First-principles data

Within PBEsol, the lead germanide Pb5Ge11 (P3m1) (+1% (0001) biaxial strain) is found to have a calculated bandgap energy of 0.00 eV.
Hf2N2S (P63/mmc) (-4.5% (0001) biaxial strain) was studied in r2SCAN+rVV10, where its electron band mass equals 0.38 m_0.
Within r2SCAN, a 2D sheet of tantalum nickel oxide Ta2NiO5 is found to have an ionisation energy of 5.98 eV.
Within Tersoff (force field), GeSi2 (P3m1) (-2.4% biaxial strain in the (11-20) plane, other dimensions held) (remark: without LO-TO splitting) is found to have an ω_max(Γ) of 552 1/cm.